{"formula": "MgB₂C₂", "sg": "Pnnm, no. 58", "xc": "GGA-PBE", "remark": "doubtful: it includes the strain energy of another functional's geometry", "formation energy per atom [eV atom⁻¹]": -0.19}
{"formula": "Nb3Pt2Al7", "sg": "Fmmm", "xc": "GGA-PBEsol", "formation energy per atom [eV atom⁻¹]": -0.36}
{"formula": "Co-Ni-Cu compound CoNiCu", "sg": "Imm2, no. 44", "xc": "GGA-PBEsol", "formation energy per atom [eV atom⁻¹]": 0.09}
{"formula": "ordered Sb₀.₅P₁.₅Ga₀.₅Al₀.₅", "sg": "P3m1, no. 156", "xc": "GGA-PBEsol", "formation energy per atom [eV atom⁻¹]": -0.11}
{"formula": "Li2GaInO4", "sg": "C2/m", "xc": "r²SCAN", "formation energy per atom [eV atom⁻¹]": -2.03}
{"formula": "beryllium cadmium zinc sulfide (BeCdZn₆S₈)", "sg": "P4̄2m, no. 111", "xc": "r²SCAN", "remark": "doubtful: it includes the strain energy of another functional's geometry", "formation energy per atom [eV atom⁻¹]": -0.97}
{"formula": "ZnSnPAs", "sg": "I2₁2₁2₁, no. 24", "xc": "MACE-MPA-0 (machine-learned potential)", "formation energy per atom [eV atom⁻¹]": -0.20}
{"formula": "MgPt2", "sg": "Fd-3m", "xc": "PET-OMAD-S (machine-learned potential)", "formation energy per atom [eV atom⁻¹]": -0.56}